According to RPBE on rev-vdW-DF2 geometries, single Zn atom on free-standing monolayer 1H-TaS2 with a single Ta vacancy (remark: not checked against measurements; a trap on the path costs more to leave; leaving the opening costs more) has a through-sheet diffusion barrier from where the atom lands of 0.23 eV.
According to ωB97M-V/SMD//B3LYP-D4, the second transition state in the aqueous cleavage of the Sb-O bond of Sb(OH)2-OSb(OH)2 (a cluster model of the native oxide of a III-V compound of Sb) by acid hydrolysis with H3O⁺ (3 further explicit waters, etchant at 1 mol/L, associative path; at this point: H transfer) has a Sb–O(leaving group) Wiberg bond index of 0.61, an IAO atomic charge at the Sb centre of 1.63 e and an IAO charge on the leaving O of -0.91 e.
According to r2SCAN-D4/SMD//B3LYP-D4 with no outer waters, the aqueous conversion of [SiF3(OH)(H2O)] (trigonal bipyramidal, singlet) to [SiF3(OH)] (tetrahedral, singlet) (balanced by liquid water) (remark: not checked against measurements) has a standard Gibbs energy change (ΔG°, 25 °C) of -9.6 kJ/mol.
According to RPBE//rev-vdW-DF2, the reaction HCO* → CH* + O* on Si-terminated NiSi2(111) (remark: not checked against measurements) has an energy of reaction with all species adsorbed separately of -0.03 eV.
At the PBE0-D3(BJ) level, the gas-phase reaction Pt(MeCp)(CH3)3 → Pt(CH3)3 + MeCp (remark: not checked against measurements) shows a reaction enthalpy at 298 K of 291.9 kJ/mol and an entropy of reaction at 298 K and 1 bar of 223 J/(mol K).
According to PBE0-D3(BJ)//ωB97X-D3(BJ), gaseous TiOCl2 (name: dichlorooxotitanium) (remark: not checked against measurements) has a vertical IP of 11.41 eV, an adiabatic ionisation potential (AIP) of 10.96 eV, an electron affinity at the fixed neutral geometry of 2.25 eV, an electron affinity (adiabatic) of 2.52 eV and an anion vertical electron detachment energy (VEDE) of 2.84 eV.
At the RPA@PBEsol//r2SCAN+rVV10 level, SiH4 adsorbed on Si(100)-(2×1) with one NH2 and one H per dimer, all NH2 on the same side of the row (coverage 0.85 per nm², intact) (remark: not checked against measurements) shows a ΔE_ads (negative means binding) of -0.13 eV.
At the ωB97X-D3(BJ) level, gaseous Rh(OMe)3⁻ (doublet, anion of: trimethoxorhodium) shows a zero-point energy correction of 3.353 eV.
At the PBE0-D3(BJ)//ωB97X-D3(BJ) level, the gas-phase dissociative electron attachment e⁻ + GaOI → GaI⁻ + O (remark: not checked against measurements) shows a thermodynamic energy threshold E_thr at 0 K of 2.52 eV.
At the harmonic transition-state theory on rev-vdW-DF2 level, the reaction CoH(tmeda)Cl* → Co(tmeda)Cl* + H* on Al/Co-terminated CoAl(110) (tmeda: tetramethylethylenediamine) (remark: this method missed its lab check on barriers) shows a log10(k_rev/s⁻¹) at 300 °C, per site at unit coverages of 10.4.
At the RPA+rSE@PBEsol//r2SCAN+rVV10 level, EtOH adsorbed on amorphous SiO2 with 4.1 Si-CH3 per nm² (coverage 0.69 per nm², intact) (remark: not checked against measurements; one small patch, and a learned potential made the glass) shows a ΔE_ads (negative means binding) of -0.47 eV.
At the r2SCAN+rVV10 level, planar-constrained hexagonal h-AlN with 16.7% of the cations replaced by Sb (stress-free, one quasi-random Al40Sb8N48 cell) (remark: not checked against measurements) shows a ΔE vs. wurtzite (B4) of 276.4 meV per formula unit.
According to r2SCAN+rVV10, single Re atom on free-standing monolayer 1H-MoS2 with a single Mo vacancy (where it lands) (remark: the spin state depends on the k-mesh) has an atomic moment of rhenium by Hirshfeld analysis of 0.24 Bohr magnetons and a net spin magnetization of 1 Bohr magnetons.
According to transition-state theory on ωB97M(2)//PBE0-D3(BJ), the gas-phase reaction ZrCp(NMe2)3 + HF → ZrF(NMe2)3 + CpH (remark: not checked against measurements; the barrier from the reactants' complex may be much higher) has a log10 of the effective first-order rate constant in s⁻¹ for 100 Pa of coreactant at 200 °C of -2.1, a log10 of the effective first-order rate constant in s⁻¹ for 100 Pa of coreactant at 300 °C of -1.2 and a log10 of the effective first-order rate constant in s⁻¹ for 100 Pa of coreactant at 400 °C of -0.6.
According to r2SCAN+rVV10//rev-vdW-DF2, the reaction MoHO2F* → MoO2F* + H* on Mo(110) (remark: the same calculation in rev-vdW-DF2 missed its lab check) has a forward barrier E_a,fwd, referenced to the adsorbed reactant of 0.19 eV.
At the rev-vdW-DF2//r2SCAN+rVV10 level, the reaction N-H* + MoCp2H2 → N-MoH(C5H5)2* + H2 (MoCp2H2 = bis(cyclopentadienyl)dihydridomolybdenum) on AlN(0001), with NH2 on three in four of the top Al atoms and NH3 on the rest (1.00 nm² cell) (remark: not checked against measurements; other bonds change too; the polar slab has an unscreened field) shows an overall reaction energy, separated reactants to separated products of 1.73 eV.